Computed values

reaction Mo((CH3)3CN)2* → Mo(CH3C(CH2)(CH3)N)((CH3)3CN)* + H* on Mo(110); RPBE//rev-vdW-DF2 (remark: a ligand is bound by another atom than usual); activation barrier relative to the adsorbed reactant: 0.79 eV
CHCHCHC* → CCHCHC* + H* on Ru(0001); optB88-vdW//rev-vdW-DF2 (remark: the same calculation in rev-vdW-DF2 missed its lab check); activation barrier relative to the adsorbed reactant: 0.35 eV